Compound & Theory & Calculated E_g [eV] \\
\hline
C36 Co2Ta & r2SCAN & 0.0 \\